Computed values

compound  symmetry  case  theory  remark  result
gaseous Cu(acac)(CO)  -  name: (acetylacetonato)(carbonyl)copper  ωB97M-V without VV10//ωB97X-D3(BJ)  not checked against measurements  mean static electronic polarizability 16.3 Å³
clean (110) surface of molybdenum  -  reaction [C6H17N2Si]* + HfCl4 → Cl* + [C6H17N2Si]HfCl3* at a full inhibitor layer of bis(dimethylamino)dimethylsilane (bound by SiMe2(NMe2)2 → SiC6H17N2* + ½ H2; 2.0 per nm²), in-plane cell area 1.54 nm², pressure of the gas 10 Pa  transition-state theory on optB88-vdW//r²SCAN+rVV10  not checked against measurements; an unconfirmed saddle; with estimated vibrations  log10 of the rate constant of the reaction from the adsorbed state in s⁻¹ (250 °C) 4.0
amorphous SiO2 with 4.1 OH per nm²  -  reaction O-H* + O-Hf(OH)3* → (O)2Hf(OH)2* + H2O (condensation; following O-H* + HfCl4 → O-HfCl3* + HCl and then O-HfCl3* + H2O → O-HfCl2(OH)* + HCl and then O-HfCl2(OH)* + H2O → O-HfCl(OH)2* + HCl and then O-HfCl(OH)2* + H2O → O-Hf(OH)3* + HCl; the grafted Hf is bonded to one O and one OH of the surface), 1.45 nm² cell  HSE06-D3(BJ)//r²SCAN+rVV10  not checked against measurements; may be largely strain; one patch of a glass that a learned potential made  reaction energy (to the separated products) 0.45 eV; reaction energy (to the adsorbed products, before desorption) 0.02 eV; desorption energy of the gaseous product 0.43 eV
dissociation of adsorbed CHCHCHCHC into adsorbed CHCHCHC and adsorbed CH on the Ru/Si-terminated (110) surface of CsCl-type RuSi  -  -  optB88-vdW//rev-vdW-DF2  the same calculation in rev-vdW-DF2 missed its lab check; the surface itself rearranges  activation barrier from the adsorbed reactant 1.41 eV
clean Si(001)-2×1  -  reaction H2O(g) → OH* + H* (dissociative adsorption; OH goes to the Si atom and H to the Ge atom) at neighbouring atoms of two dimers in one row (bare Si and bare Ge), 2.36 nm² cell  RPBE//r²SCAN+rVV10  not checked against measurements; the path was followed in a higher electronic state  reaction energy (from the separated reactants to the product) -1.29 eV
bare Ru(0001)  -  HfI4 adsorbed on a full inhibitor layer of bis(dimethylamino)dimethylsilane (bound by SiMe2(NMe2)2 → SiC6H17N2* + ½ H2; 1.9 per nm²), 1.57 nm² cell  rev-vdW-DF2//r²SCAN+rVV10  not checked against measurements; it binds more strongly between the inhibitors  molecular adsorption energy (negative if bound) -0.44 eV
gaseous BMe2(OEt)  -  name: ethoxydimethylborane  binary-encounter-Bethe (BEB) theory on Hartree-Fock orbitals with an ωB97M-V threshold  not checked against measurements  total electron-impact ionization cross section at 100 eV 14.0 Å²; total electron-impact ionization cross section at 200 eV 11.3 Å²; total electron-impact ionization cross section at 500 eV 6.66 Å²; total electron-impact ionization cross section at 1000 eV 4.05 Å²
ZrAl3-type MgPd3  -  r2SCAN lattice parameters and atomic positions  r²SCAN + Boltzmann transport with a constant mean free path  not checked against measurements  transverse orbital magnetoresistance Δρ/ρ (averaged over three axes, with field times mean free path at 100 T nm) 2.6 %; transverse orbital magnetoresistance Δρ/ρ (averaged over three axes, with field times mean free path at 1000 T nm) 56 %; longitudinal orbital magnetoresistance Δρ/ρ (averaged over three axes, with field times mean free path at 100 T nm) 1.1 %; longitudinal orbital magnetoresistance Δρ/ρ (averaged over three axes, with field times mean free path at 1000 T nm) 18 %
titanium trialuminide  I4/mmm, #139  vacancy-assisted Si migration, occupying the Al lattice site, associated with a missing Al atom  PBEsol on r²SCAN geometries  the same calculation in r2SCAN missed its lab check; an upper bound  activation energy of diffusion at a fixed vacancy concentration 0.81 eV
amorphous HfO2 with 6.7 OH per nm²  -  reaction O-H* + Ta(NMe2)5 → O-Ta(NMe2)4* + HNMe2 (first ligand exchange), 1.19 nm² cell  ωB97M-V//r²SCAN+rVV10  not checked against measurements; one patch of a glass that a learned potential made  reaction energy (from the separated reactants to the separated products) -1.51 eV; reaction energy (from the separated reactants to the separated products, at the best site found) -2.26 eV; reaction energy (from the separated reactants to the adsorbed products, before desorption) -1.92 eV; desorption energy of the gaseous product 0.40 eV
reaction Si3H8* → SiH3SiH2* + SiH3* on Si-terminated tetragonal MoSi2(112) precovered with 12.1 O per nm²  -  cell cross-section 1.24 nm^2  harmonic transition-state theory on optB88-vdW//rev-vdW-DF2  the same calculation in rev-vdW-DF2 missed its lab check on clean surfaces' barriers; the surface itself rearranges; the layer has a lower arrangement that the search missed; may include a further rebuilding of the surface; a lower path, on which other bonds change too, may exist; only an estimate, as no saddle converged  log10 of the forward rate constant in s⁻¹ (200 °C) -0.8; log10 of the forward rate constant in s⁻¹ (300 °C) 1.4; log10 of the forward rate constant in s⁻¹ (400 °C) 3.0; log10 of the backward rate constant in s⁻¹ (300 °C, per site at unit coverages) 5.3
gaseous Si2H5Cl  -  name: chlorodisilane  ωB97M-V//ωB97X-D3(BJ)  -  vertical ionization energy 10.38 eV; adiabatic ionization energy 9.55 eV; adiabatic electron affinity 0.14 eV